r²SCAN gives Ca3Al2Ge4 [C2/m] a shortest distance between two atoms of 2.496 Å.

r²SCAN gives monoclinic Co2 Fe8 Si1 [C2/m] a shortest distance between two atoms of 2.432 Å.

HSE gives monoclinic Ba2 Cu2 S5 Th1 [C2/m] a shortest distance between two atoms of 2.319 Å.

r²SCAN predicts that monoclinic Al1 Pt6 Y2 [C2/m] has a shortest distance between two atoms of 2.467 Å.

r²SCAN predicts that monoclinic Ge1 Hf2 Ni1 Si1 [C2/m] has a shortest distance between two atoms of 2.254 Å.

r²SCAN gives monoclinic Ag2 In3 Sn2 [C2/m] a shortest distance between two atoms of 2.841 Å.

GGA-PBEsol gives monoclinic C3 Cr2 Ta2 [C2/m] a shortest distance between two atoms of 1.942 Å.

r²SCAN predicts that Ti4CN3 [P2/c] has a shortest distance between two atoms of 2.096 Å.

GGA-PBEsol predicts that monoclinic Cl2 Cs1 F1 Hg1 [P2_1/m] has a shortest distance between two atoms of 2.111 Å.

r²SCAN predicts that monoclinic Ca1 Cl1 Fe1 O2 [C2/m] (remark: not the ground state) has a shortest distance between two atoms of 1.876 Å.

r²SCAN gives monoclinic plumbic oxide [C2/m] a shortest distance between two atoms of 2.153 Å.

r²SCAN gives Y2Ta2C3 [C2/m] a shortest distance between two atoms of 2.138 Å.

r²SCAN gives monoclinic C3 La2 Mo1 W1 [Cm] a shortest distance between two atoms of 2.044 Å.

GGA-PBEsol predicts that monoclinic Br4 Cs1 S1 Ta1 [C2] has a shortest distance between two atoms of 2.174 Å.

GGA-PBEsol predicts that Mn4FeNi5 [C2/m] has a shortest distance between two atoms of 2.455 Å.

r²SCAN gives monoclinic Cs4 O4 Rh1 [C2/m] a shortest distance between two atoms of 1.916 Å.